First-principles data

According to r2SCAN+rVV10, Sr2GaO3Br in P4/nmm has an energy cost of exfoliation per unit area (ΔE_exf) of 19.0 meV Å⁻², an E_exf of 20 meV atom⁻¹, an ionization potential (IP) of the isolated layer of 6.87 eV and an electron affinity of an isolated layer of 3.79 eV.

At the r2SCAN+rVV10 level, C32H30Mn2N2O10 in P-1, #2 shows an energy cost of exfoliation per unit area (ΔE_exf) of 22.6 meV Å⁻², an E_exf of 33 meV atom⁻¹, an ionization potential (IP) of the isolated layer of 4.23 eV and an electron affinity of an isolated layer of 3.36 eV.

According to r2SCAN+rVV10, YSbBr6 in C2 has an energy cost of exfoliation per unit area (ΔE_exf) of 10.6 meV Å⁻², an E_exf of 57 meV atom⁻¹ and an ionization potential (IP) of the isolated layer of 7.01 eV.

At the r2SCAN+rVV10 level, C6H6NNaO3S in P21/c shows an energy cost of exfoliation per unit area (ΔE_exf) of 10.0 meV Å⁻², an E_exf of 8 meV atom⁻¹, an ionization potential (IP) of the isolated layer of 4.95 eV and an electron affinity of an isolated layer of 1.32 eV.

According to r2SCAN+rVV10, Sn(SO4)2·2H2O in P21/c has an energy cost of exfoliation per unit area (ΔE_exf) of 23.0 meV Å⁻², an E_exf of 36 meV atom⁻¹, an exfoliation energy without layer relaxation of 46.2 meV Å⁻² and an ionization potential (IP) of the isolated layer of 8.79 eV.

According to r2SCAN+rVV10, BiInSe3 in R3m, #160 has an energy cost of exfoliation per unit area (ΔE_exf) of 18.4 meV Å⁻², an E_exf of 52 meV atom⁻¹ and a vacuum level difference between the two sides of the monolayer of 0.47 eV.

At the r2SCAN+rVV10 level, C9H10NO9Tb in P-1, #2 (remark: 4f levels left out) shows an energy cost of exfoliation per unit area (ΔE_exf) of 42.9 meV Å⁻², an E_exf of 43 meV atom⁻¹, an ionization potential (IP) of the isolated layer of 4.97 eV and an electron affinity of an isolated layer of 1.81 eV.

According to r2SCAN+rVV10, Cr3TiTe8 in R-3m, #166 has an energy cost of exfoliation per unit area (ΔE_exf) of 20.5 meV Å⁻², an E_exf of 83 meV atom⁻¹, an E_exf (lower-energy stacking) of 22.9 meV Å⁻², a N(E_F) of the monolayer of 0.31 per eV per atom and a monolayer WF of 5.39 eV.

At the r2SCAN+rVV10 level, Ca2N in R-3m shows an energy cost of exfoliation per unit area (ΔE_exf) of 77.0 meV Å⁻², an E_exf of 285 meV atom⁻¹, a N(E_F) of the monolayer of 0.49 per eV per atom, a monolayer WF of 3.77 eV and a monolayer thickness between outermost atomic centers of 2.50 angstrom.

At the r2SCAN+U+rVV10 level, Mn2Sb3O6Cl in P2/c shows an energy cost of exfoliation per unit area (ΔE_exf) of 18.9 meV Å⁻², an E_exf of 32 meV atom⁻¹, an ionization potential (IP) of the isolated layer of 4.72 eV and an electron affinity of an isolated layer of 2.01 eV.

At the r2SCAN+rVV10 level, SrFeP in P4/nmm shows an energy cost of exfoliation per unit area (ΔE_exf) of 63.0 meV Å⁻², an E_exf of 155 meV atom⁻¹, a N(E_F) of the monolayer of 0.73 per eV per atom, a monolayer WF of 3.31 eV and a monolayer thickness between outermost atomic centers of 5.45 angstrom.

At the r2SCAN+rVV10 level, GeIrS3 in P21/m, #11 shows an energy cost of exfoliation per unit area (ΔE_exf) of 21.1 meV Å⁻², an E_exf of 46 meV atom⁻¹, an E_exf (lower-energy stacking) of 23.9 meV Å⁻², a N(E_F) of the monolayer of 0.18 per eV per atom and a monolayer band overlap of 0.52 eV.

At the r2SCAN+rVV10 level, lutetium trichloride in R-3, #148 shows an energy cost of exfoliation per unit area (ΔE_exf) of 10.1 meV Å⁻², an E_exf of 48 meV atom⁻¹, an ionization potential (IP) of the isolated layer of 8.60 eV and an electron affinity of an isolated layer of 2.88 eV.

According to r2SCAN+rVV10, VS2 in P-6m2 has an energy cost of exfoliation per unit area (ΔE_exf) of 14.3 meV Å⁻², an E_exf of 41 meV atom⁻¹, an E_exf (lower-energy stacking) of 21.7 meV Å⁻² and an ionization potential (IP) of the isolated layer of 6.30 eV.

According to r2SCAN+rVV10, CaHg2Cl6 in P-1 has an energy cost of exfoliation per unit area (ΔE_exf) of 24.2 meV Å⁻², an E_exf of 70 meV atom⁻¹, an ionization potential (IP) of the isolated layer of 7.97 eV and an electron affinity of an isolated layer of 4.37 eV.

At the r2SCAN+rVV10 level, TaMo2Se6 in C2/m shows an energy cost of exfoliation per unit area (ΔE_exf) of 21.3 meV Å⁻², an E_exf of 71 meV atom⁻¹, an E_exf (lower-energy stacking) of 21.6 meV Å⁻², a N(E_F) of the monolayer of 0.16 per eV per atom and a monolayer WF of 5.06 eV.